{"formula": "Ta5Fe", "sg": "P4/mmm", "case": "(101) surface, 12.1 Å film", "xc": "r²SCAN+rVV10", "work function [eV]": 3.80}
{"formula": "trigonal ordered MgSe₀.₅Te₀.₅(112̄0) slab", "sg": "P3m1, no. 156", "case": "thickness t = 8.8 Å", "xc": "HISS", "electron affinity [eV]": 3.01}